ordered CdSnS₀.₅Te₁.₅ (space group Pmmm, #47) by PET-OMAD-S (machine-learned potential) => bulk modulus 50 GPa
CuAlS2 (space group P42/m) by PBEsol => bulk modulus 14 GPa; vs expt.: CuAlS2 (chalcopyrite, I-42d): bulk modulus = 94 GPa
Sc₂MoS (space group R3̄m, #166) by r²SCAN (remark: doubtful: the cell is unstable against strain in DFT) => bulk modulus 102 GPa
ordered HgS₀.₂₅Se₀.₇₅ (space group P3m1, #156) by PBEsol => bulk modulus 53 GPa
W₂AlC (space group P6₃/mmc, #194) by HSE06 => bulk modulus 233 GPa
Zr₆Cr (space group R3̄, #148) by PET-OMat-S (machine-learned potential) => bulk modulus 85 GPa
L12 Ni₃Fe by SevenNet-l3i5 (machine-learned potential) => bulk modulus 197 GPa
ErV2 (space group P6/mmm) by PBEsol => bulk modulus 104 GPa
Ta₃AgAu₂Zn₆ (space group Cmmm, #65) by PET-OMat-S (machine-learned potential) => bulk modulus 128 GPa
TaMo (space group Fd3̄m, #227), in the unit cell of WMo by EAM (force field) => bulk modulus 275 GPa
CsLi₂Cl₃ (space group P4̄m2, #115) by r²SCAN => bulk modulus 23 GPa
ZrPd (space group P4/nmm, #129), in the unit cell of NbPd by HSE06 => bulk modulus 218 GPa
Ti₂N₂Te (space group P3̄m1, #164) by PBEsol => bulk modulus 133 GPa
CuNiCo₂O₄ (space group P2/m, #10) by SevenNet-l3i5 (machine-learned potential) => bulk modulus 94 GPa
ordered NbMo₀.₅W₀.₅Se₅ (space group P4̄m2, #115) by PET-OMAD-S (machine-learned potential) => bulk modulus 44 GPa
SrCu₂F₆ (space group C2/m, #12) by SevenNet-0 (machine-learned potential) => bulk modulus 41 GPa
Tl₂IrBr₅ (space group P4/mmm, #123) by MACE-MPA-0 (machine-learned potential) => bulk modulus 12 GPa
FeRh4AuGa2 (space group P4/mmm) by PET-OMat-S (machine-learned potential) (remark: doubtful: it relaxed to a cell whose proportions differ from the given one's by over 8%) => bulk modulus 186 GPa
TaWNb₂Si₄As₄ (space group I4mm, #107), in the unit cell of TaWNb₂Si₄P₄ by PET-OMat-S (machine-learned potential) => bulk modulus 215 GPa
UPtPb (space group P6̄2m, #189) by PET-OMat-S (machine-learned potential) => bulk modulus 96 GPa
Ca3SO6 (space group R-3) by PBEsol => bulk modulus 137 GPa
Zr₄C₃ (space group R3̄m, #166) by SevenNet-l3i5 (machine-learned potential) => bulk modulus 171 GPa
La₂Co₂CSi₂ (space group C2/m, #12) by PET-OMat-S (machine-learned potential) => bulk modulus 94 GPa
ScPd₂Ga (space group Cmcm, #63) by PBEsol => bulk modulus 138 GPa